crystal  symmetry  case  theory  remark  result
non-crystalline CaSi  -  melt-quenched  r2SCAN on PBEsol geometries  a learned potential made the glass  density of states at the Fermi level 0.29 states/(eV atom); energy above the Cmcm crystal 0.208 eV/atom
the gas-phase reaction Mo(nPr)Cl5 → MoCl5 + nPr  -  -  CCSD(T)//PBE0-D3(BJ)  -  bond dissociation enthalpy at 298 K 88.2 kJ/mol
otherwise H-terminated Ge(001)-(2×1)  -  reaction Cl* + H* → HCl(g) (recombinative desorption) at the two atoms of one dimer (Ge-Cl and Si-H), 2.56 nm² cell  transition-state theory on r2SCAN+rVV10  this method missed its lab check on barriers; the products lie above the transition state; the saddle may be that of another motion  log10 of the rate constant of crossing the barrier in s⁻¹ (300 °C) -5.9; log10 of the rate constant of crossing the barrier in s⁻¹ (400 °C) -2.9; log10 of the rate constant of crossing the barrier in s⁻¹ (500 °C) -0.6
gas-phase reaction InI3 → InI2 + I  -  -  a collision-limit estimate on PBE0-D3(BJ)  not checked against measurements  log10 of an upper bound on the high-pressure rate constant in s⁻¹ (200 °C) -9.5; log10 of an upper bound on the high-pressure rate constant in s⁻¹ (300 °C) -4.8; log10 of an upper bound on the high-pressure rate constant in s⁻¹ (400 °C) -1.5
chlorine substituted for silicon at the coincidence interface between silicon-terminated CoSi₂(111) and ruthenium (0001)  -  most stable site, one solute atom per 0.86 nm², matched at 7:13 surface cells, rotated by 5.2°, Ru strained by 2% and 2%  r²SCAN  an idealized interface, with no sites tried inside the Ru  shortest Cl-Co distance from the solute 2.19 Å; shortest Cl-Ru distance from the solute 2.24 Å; shortest Cl-Si distance from the solute 2.71 Å; Bader charge of the Cl solute -0.59 e; Voronoi volume of the Cl solute 13.9 Å³
gaseous CH2ICHO  -  -  PBE0-D3(BJ)  -  dipole moment 2.28 D; HOMO energy -7.66 eV; theoretical HOMO-LUMO gap 5.70 eV; zero-point energy 122.3 kJ/mol; standard entropy at 298 K 317 J/(mol K)
Rh(111) slab with an OH adsorbate layer  -  1.01 nm² cell  optB88-vdW//rev-vdW-DF2  lies above a mixture of thinner and denser layers in rev-vdW-DF2  mean formation energy per adsorbate (6.0 per nm², against H2O(g) and H2(g)) -0.08 eV; mean formation energy per adsorbate (9.9 per nm², against H2O(g) and H2(g)) -0.04 eV; mean formation energy per adsorbate (14.9 per nm², against H2O(g) and H2(g)) 0.28 eV
diamond cubic Si  Fd3̄m, #227  complex formed by F at an interstitial site and a substitutional Sb dopant (Fᵢ–Sb_Si), charge 0, atom: Si with 1 F at 1.76 Å, 3 Si at 2.36 Å and 1 Sb at 2.71 Å, 1.8 Å from the defect  HSE06 ΔSCF on r2SCAN geometries  such values missed their lab check; one k-point can split like atoms by about 0.3 eV; the frozen core may make Si's shifts 10 to 20% too large  core-level Si 2p binding-energy shift (relative to the perfect crystal) 0.59 eV
solid W(NtBu)2(py)2Cl2  -  molecular crystal, space group Pna21, 4 formula units per primitive cell  PBE0-D4//rev-vdW-DF2  the same calculation in rev-vdW-DF2 missed its lab check on differences between like compounds  static sublimation energy (no vibrations) 143.5 kJ/mol; sublimation enthalpy at 298 K (estimated as the static energy minus 2RT) 138.6 kJ/mol; D4 dispersion part of the static sublimation energy 142.1 kJ/mol
Si nitride Si-N scission by HF (Si(NH₂)F₂-N(SiH₃)₂ cluster, aqueous phase)  -  3 further explicit waters, etchant at 1 mol/L, associative path  r2SCAN-D4/SMD//B3LYP-D4  this method missed its lab check; the change with temperature is unreliable; ωB97M-V's Si-N barriers are far below those from measured etch rates  log10 of the Eyring rate per bond in s⁻¹ (80 °C, 1 mol/L of etchant) 6.7
amorphous In-Ga-O with In:Ga = 3:1  -  In atom (bonded to 6 O; 3.69 Å from the defect) at an O vacancy holding two H (charge +2; as one H on metal and a hydroxyl; the missing O was bonded to 2 In and 2 Ga; nearest metals Ga at 2.0 Å, In at 2.2 Å, Ga at 2.2 Å, In at 2.7 Å and Ga at 3.4 Å)  r²SCAN  not checked against measurements; a learned potential made the glass; without the cell's charged background, about 0.2 eV higher per unit of positive charge; with the core hole its sign may differ  initial-state In 1s binding-energy shift (relative to its element's mean in the defect-free film) -0.11 eV; initial-state In 1s binding-energy shift (relative to the same atom without the defect) 0.10 eV
gas-phase dissociation Si(NMe2)2(OEt) → Si(NMe2)(OEt) + NMe2  -  -  PBE0-D3(BJ)//ωB97X-D3(BJ)  not checked against measurements  bond dissociation energy at 0 K 1.91 eV
amorphous SiO2 with 4.1 Si-CH3 per nm²  -  Zr atom (in a molecule with no bond to the surface; bonded to 4 N) of intact adsorbed Zr(NMe2)4, coverage 0.69 per nm²  HSE06 ΔSCF on r2SCAN+rVV10 geometries  not checked against measurements; one small patch, and a learned potential made the glass; less sure for a transition metal in a compound  core-level Zr 3d5/2 binding-energy shift (relative to Zr bonded to 4 N in gaseous Zr(NMe2)4) -0.67 eV
adsorbate-free Co (0001) facet  -  surface Co atom (bonded to 9 Co, and to O of the adsorbate; 0.1 Å above the adsorbate-free surface's top heavy atom; one of 9 alike) beside reacted O3 (split into 3 × O (on Co)), coverage 1.19 per nm²  r2SCAN+rVV10  other products may be lower  shortest bond length Co-Co 2.39 Å; longest bond length Co-Co 2.55 Å; bond length Co-O (to the adsorbate) 1.85 Å
gas-phase reaction InF3(thf) → InF3 + THF  -  thf: tetrahydrofuran  a collision-limit estimate on ωB97M(2)//PBE0-D3(BJ)  not checked against measurements  log10 of an upper bound on the high-pressure rate constant in s⁻¹ (200 °C) 3.5; log10 of an upper bound on the high-pressure rate constant in s⁻¹ (300 °C) 5.9; log10 of an upper bound on the high-pressure rate constant in s⁻¹ (400 °C) 7.7
XeF₂ adsorbed on chlorinated rutile TiO₂(110) with 2.6 terminal and 2.6 bridging Cl per nm²  -  coverage 0.87 per nm², reacted: split into Xe (unbound) and 2 × F (on Ti), 2 Xe-F bonds opened  HSE06-D3//r2SCAN+rVV10  not checked against measurements; depends on the slab's thickness; other products may be lower  reactive adsorption energy from the gas (negative if exothermic) -3.81 eV
wurtzite Al₀.₇₅Sc₀.₂₅N with silicon substituted on 6.25% of cation sites and a compensating cation-vacancy concentration of 2.08% of cation sites  -  (0001) film at 0% biaxial strain, one quasi-random Al32Sc12Si3N48 cell  DFT-LDA  the same calculation in r2SCAN+rVV10 missed its lab check  electromechanical coupling kt² 19.4 %
an O vacancy holding two H in amorphous Ga-Zn oxide (Ga:Zn = 2:1)  -  mean over sites, Fermi level at the conduction band minimum, against ½O2 and ½H2  HISS  a learned potential made the glass; not checked against measurements  formation energy (charge +2) 5.27 eV; formation energy (charge 0) 4.40 eV
the (20-25) twin boundary in WC-type MoP  -  -  r²SCAN  not checked against measurements  work of cleaving the perfect crystal on the boundary's planes 5.26 J/m²
adsorbate-free Ru (0001) facet  -  Si atom (in Cl2Si; bonded to 2 Cl, and to 3 Ru of the surface) of reacted Si2Cl6 (split into ClSi (on Ru), 3 × Cl (on Ru) and Cl2Si (on Ru)), coverage 0.99 per nm²  r2SCAN+rVV10  other products may be lower  shortest bond length Si-Cl 2.06 Å; longest bond length Si-Cl 2.18 Å; shortest bond length Si-Ru (to the surface) 2.28 Å; longest bond length Si-Ru (to the surface) 2.85 Å; height above the adsorbate-free surface's top heavy atom 2.0 Å
ferroelectric orthorhombic HfO₂  -  Sc replacing Hf (Sc_Hf), in its lowest form at each charge  r²SCAN  not checked against measurements  relaxation volume (charge -1, Fermi level at the valence band top) 1.0 Å³; relaxation volume (charge -1, Fermi level at the conduction band bottom) -0.8 Å³; slope of the formation energy with tensile biaxial strain in the (001) plane (charge -1, Fermi level at the valence band top) -5 meV/%; slope of the formation energy with tensile strain under uniaxial stress along [100] (charge -1, Fermi level at the valence band top) 20 meV/%
free-standing (111) slab of monoclinic (P21/c) ZrO₂ with 3 cation layers  -  in-plane lattice relaxed, with areas as cut, bare  r2SCAN+rVV10  not checked against measurements  lower principal in-plane strain from the bulk's lattice (positive if tensile) -3.93 %; higher principal in-plane strain from the bulk's lattice (positive if tensile) -0.67 %; energy gained by relaxing the in-plane lattice 52.3 meV per cation
complex of one oxygen vacancy and 2 hydrogen atoms near the a-Al₂O₃/a-InGa₃Zn₂O₈ interface  -  5.2 Å into the amorphous Al2O3 from interface 1  HSE  one site in one model  net spin moment (charge state 0) 0.00 μB
electron-impact ion-pair formation from gas-phase PtCl₃ giving PtCl₂⁺ and Cl⁻  -  -  PBE0-D3(BJ)//ωB97X-D3(BJ)  not checked against measurements  thermochemical threshold energy at 0 K 8.79 eV
monoclinic InGaZnO₄  P2/m, #10  missing Ga atom (v_Ga), Ga and Zn ordered in rows, charge 0, spin 1/2, about C1 symmetry, nucleus: O with 1 O at 1.32 Å and 1 In at 2.34 Å, part of the defect and with the most spin  r2SCAN on HSE06 geometries  the state is in doubt; in a test radical the isotropic part was over 25% off the all-electron value  isotropic ¹⁷O hyperfine coupling a -76.3 MHz; axial ¹⁷O hyperfine coupling b (A∥ = a + 2b) -85.4 MHz
beta-Si₃N₄  P6₃/m, #176  Au at an interstitial site (Auᵢ), in the lowest form on its migration path  GGA-PBEsol  not checked against measurements  lowest principal value of the elastic dipole (positive if it expands the crystal) (charge +1, Fermi level at the valence band top) 4.3 eV; middle principal value of the elastic dipole (positive if it expands the crystal) (charge +1, Fermi level at the valence band top) 7.6 eV; highest principal value of the elastic dipole (positive if it expands the crystal) (charge +1, Fermi level at the valence band top) 7.6 eV
a free-standing (110) film of 7 cation layers cut from rock salt (Fm-3m) ZnO  -  bare  PBEsol on r2SCAN+rVV10 geometries  not checked against measurements  energy of the crystal that it was cut from relative to the bulk wurtzite (P63mc) phase 226.5 meV per cation
cubic Pd  Fm3̄m, #225  -  optB88-vdW//rev-vdW-DF2  only collinear orders in a small cell were searched  net magnetic moment per formula unit 0.22 μB; largest atomic moment 0.22 μB
the gas-phase reaction Ru(C6H6) + Si(OH)4 → RuH(OSi(OH)3)(C6H6)  -  second reactant: a molecular model of a silanol, in a model with no Si-H; surface modeled: silica  ωB97M-V//ωB97X-D3(BJ) (ωB97X-V for some structures)  not checked against measurements  Gibbs energy of reaction at 100 °C and 1 bar -94.9 kJ/mol; Gibbs energy of reaction at 200 °C and 1 bar -76.2 kJ/mol; Gibbs energy of reaction at 300 °C and 1 bar -57.3 kJ/mol; Gibbs energy of reaction at 400 °C and 1 bar -38.5 kJ/mol
amorphous InGaZnO_x (In/Ga/Zn molar ratio 2/2/1)  -  In atom (bonded to 5 O and 1 H; to 5 O without the defect; 2.03 Å from the defect) at interstitial H (charge -1; as H on metal; nearest metals Zn at 1.6 Å, In at 2.0 Å, In at 3.3 Å, Ga at 3.4 Å and In at 3.6 Å)  LAK on r2SCAN geometries  such values missed their lab check, which had only other elements; a learned potential made the glass; usually not the lowest form at this charge; includes a lasting rearrangement of the glass  quadrupole coupling C_Q of ¹¹⁵In -186 MHz
gas-phase dissociative ionization e⁻ + SnMe(NH2)2 → Sn(NH2)2⁺ + CH3 + 2 e⁻  -  -  CCSD(T)//ωB97X-D3(BJ)  not checked against measurements  thermochemical threshold energy at 0 K 9.35 eV
Al(CH₃)₂Cl₂* + TaCl₄* -> Ta(CH₃)Cl₄* + Al(CH₃)Cl₂* on Al-terminated Al₃Ta (110)  -  -  harmonic transition-state theory on RPBE//rev-vdW-DF2  the program warned about an electronic state; the saddle is only one stage's, and another may be higher; DFT didn't follow the whole path; further bonds break past the saddle  log10 of the forward rate constant in s⁻¹ (200 °C, per site at unit coverages) -15.8; log10 of the forward rate constant in s⁻¹ (300 °C, per site at unit coverages) -11.1; log10 of the forward rate constant in s⁻¹ (400 °C, per site at unit coverages) -7.8